Calculated properties

H-terminated Si(001)-(2×1), reaction GeH3(g) + H* → GeH4(g) (abstraction by a radical) at a surface Si atom, lateral cell size 2.36 nm²
functional: r2SCAN+rVV10
saddle-point distance R(Ge···H) of the bond formed in the reaction: 2.09 angstrom
TS bond length of the scissile Si-H bond: 1.58 angstrom

gas-phase reaction Zn(NEt2)2 → Zn(NEt2) + NEt2
functional: a collision-limit estimate on CCSD(T)//PBE0-D3(BJ)
remark: not checked against measurements
upper limit of log10 k∞ (k∞ in s⁻¹) at 200 °C: -15.5
upper limit of log10 k∞ (k∞ in s⁻¹) at 300 °C: -9.2
upper limit of log10 k∞ (k∞ in s⁻¹) at 400 °C: -4.8